crystal & symmetry & system & experimental value & functional & remark & result \\
\hline
niobium molybdenum oxide (Nb2MoO6) & Pbcn & - & - & r2SCAN meta-GGA & - & maximum local moment m_max 0.52 μB; magnetization 0.00 T; energy advantage of parallel spin alignment over the best alternative arrangement -5 meV per magnetic atom \\
RuNF2 & C2/m & - & - & r2SCAN+rVV10 & - & magnetization M 0.00 μ_B/atom \\
Al2GeO5 & Cmcm & - & - & HSE06 hybrid DFT & - & V/N 9.8 Å³/atom \\
zirconium titanium oxide (ZrTi2O2) & Cmmm & - & - & r2SCAN meta-GGA & - & shear modulus 121 GPa; Young's modulus E 301 GPa \\
antifluorite lithium sulphide & Fm-3m & - & - & HSE06 hybrid DFT & - & calculated minimum direct band gap 5.35 eV \\
rubidium protactinium nitride (RbPaN2) & R-3m & - & - & r2SCAN meta-GGA & - & magnetization M 0.00 μ_B/atom \\
chromium(II) telluride & F-43m & - & - & r2SCAN meta-GGA & - & ΔEf -0.21 eV per atom \\
ZrNbMn4 & R3m & - & - & r2SCAN meta-GGA & - & maximum local moment m_max 3.16 μB; magnetization 0.57 T; magnitude of the spin polarisation of the Fermi-level density of states 26 % \\
Ba2SnGeO6 & Fm-3m & - & - & r2SCAN meta-GGA & - & calculated Eg 0.81 eV \\
yttrium iron silicide (YFeSi) & P4/nmm & - & - & BEEF-vdW & - & mass density 5.43 g/cm^3; N(EF) 0.91 per eV per atom \\
lanthanum cobalt oxide & P-1 & - & LaCoO3 (perovskite, R-3c): band gap 0.5 eV (low-spin state, t2g to eg gap) & r2SCANh & - & calculated Eg 1.79 eV \\
lithium bromide & P63/mmc & - & LiBr (NaCl structure, Fm-3m): shear modulus 15.02 GPa (polycrystal, 298 K, Voigt-Reuss-Hill average of single-crystal constants, from single-crystal elastic constants), Young's modulus 37.67 GPa (polycrystal, 298 K, Voigt-Reuss-Hill average of single-crystal constants, from single-crystal elastic constants) & r2SCAN+rVV10 & - & shear modulus 18 GPa; Young's modulus E 46 GPa \\
Bi2B6O9 & P321 & - & - & r2SCAN+rVV10 & - & ΔEf -2.21 eV per atom \\
indium molybdenum oxide (InMoO3) & C2/m & - & - & r2SCAN+rVV10 & - & V/N 15.8 Å³/atom \\
bismuth uranate & Immm & - & - & r2SCAN meta-GGA & - & V/N 13.6 Å³/atom \\
Mg-Co-Ni compound MgCoNi & Imma & (1 0 1) facet & - & r2SCAN meta-GGA & - & surface energy γ 1.83 J/m2 \\
strontium nickel oxide (Sr2Ni2O5) & Pbam & - & - & r2SCAN+U & - & V/N 12.3 Å³/atom \\
Fe(CH6N3)2(SO4)2F & C2/c & - & - & the RPA on the spins' coupling (on r2SCAN+U's orbitals) & - & E_AFM − EFM (RPA) -27 meV per magnetic atom; J_RPA for the M–X–M superexchange path -13.7 meV \\
FeScGeSe5 & Pmn21 & - & - & r2SCAN+rVV10 & - & V/N 24.4 Å³/atom \\
Ca3Ru & R-3c & - & - & r2SCAN meta-GGA & - & V/N 35.1 Å³/atom \\
molybdenum carbide (Mo4C3) & Pmn21 & NM calculation & - & r2SCAN meta-GGA & - & ΔEf -0.11 eV per atom \\
HTB-iron trifluoride & Cmcm & - & - & a test of r2SCAN+U's magnetic order (no splitting calculated) & - & average altermagnetic spin splitting (HSE06) 0.000 eV \\
scandium niobium oxide (Sc2NbO5) & Cmcm & - & - & r2SCAN meta-GGA & the magnetic order is undecided & maximum local moment m_max 0.43 μB; magnetization 0.00 T; energy advantage of parallel spin alignment over the best alternative arrangement -1 meV per magnetic atom \\
Fe-Co-Ga compound FeCo5Ga6 & Immm & (0 0 1) facet & - & r2SCAN meta-GGA & - & surface energy γ 1.54 J/m2 \\
BaB2C4 & Cmcm & - & - & r2SCAN meta-GGA & - & V/N 13.4 Å³/atom \\
lithium aluminum vanadium oxide (LiAlV2O4) & P2/m & - & - & r2SCAN+U & - & magnetization M 0.00 μ_B/atom \\
Mg3BiAs2P & P63/mmc & - & - & r2SCAN+rVV10 & - & V/N 23.9 Å³/atom \\
Na2BaSnTe4 & I-42m & - & - & HSE06 hybrid DFT & - & calculated Eg 1.64 eV \\
Li-Mn-Ir-Pt compound LiMn2IrPt2 & P4/mmm & - & - & r2SCAN meta-GGA & - & mass density 13.77 g/cm^3; energy above the lowest-energy combination of other phases 203 meV/atom; cohesive energy per atom 4.84 eV per atom; N(EF) 0.43 per eV per atom \\
SrO & Pm-3m & - & - & diffusion Monte Carlo on cohesion (with LDA's fixed nodes, against r2SCAN) & - & DMC correction to E_coh -0.12 eV per atom \\
chromium tin oxide (Cr2SnO5) & P21/c & - & - & r2SCAN+U+rVV10 & - & magnetization M 0.00 μ_B/atom \\
rubidium nickel oxide (RbNiO2) & P-1 & - & - & r2SCAN meta-GGA & - & mass density 4.52 g/cm^3; energy above the lowest-energy combination of other phases 42 meV/atom; cohesive energy per atom 4.06 eV per atom \\